Calculated properties

Crystal  Case  Functional  Remark  O K-edge XANES onset shift (same atom, with defect minus without) [eV]  O K-edge XANES centroid shift (same atom, with defect minus without) [eV]
InGaZnO$_{4}$ (amorphous)  O atom (neighbours Ga at 1.95 Å (which has 4 O), Zn at 2.11 Å (4 O), Zn at 2.17 Å (5 O), In at 2.20 Å (5 O); 2.24 Å from the defect) at an O vacancy (charge +2; the missing O was bonded to 1 In, 1 Ga and 2 Zn; nearest metals Zn at 1.9 Å, Ga at 2.4 Å, Zn at 2.5 Å, In at 2.6 Å and Ga at 3.4 Å)  r2SCAN with half a core hole  such values missed their lab check; a learned potential made the glass; includes a lasting rearrangement of the glass  0.31  -0.42
Ga$_{2}$O$_{3}$ (amorphous)  O atom (neighbours Ga at 1.87 Å (which has 4 O), Ga at 1.91 Å (4 O), Ga at 1.94 Å (4 O); 2.06 Å from the defect) at an O vacancy (charge +2; the missing O was bonded to 3 Ga; nearest metals Ga at 1.9 Å, Ga at 2.0 Å, Ga at 2.1 Å, Ga at 2.7 Å and Ga at 2.9 Å)  r2SCAN with a full core hole  such values missed their lab check; a learned potential made the glass  -0.41  -0.32